compound  system  method  remark  perpendicular kinetic energy of the ejecting fragment, t = 328.64 fs [eV]  perpendicular kinetic energy of the ejecting fragment, t = 367.64 fs [eV]
rearranged form of bare monoclinic HfO2(001), then modified (O replaced by 2 F: 8.5 per nm²)  recoil ejection of HfF5 from the surface, kick along the outward normal to the group HfF5 as a whole with ligands that it shared with its neighbours, which has 1 Hf-O, 1 Hf-F and 5 F-Hf bonds to the surface and whose Hf lies 1.57 Å below the highest atom, 1.06 nm² cell at 0 K, one trajectory after a recoil of 9.425 eV, the departing fragment being the kicked atoms with any ligands that hung on them, less any that have broken away  r²SCAN molecular dynamics  may be off, as the trajectory didn't conserve energy well  0.69  0.66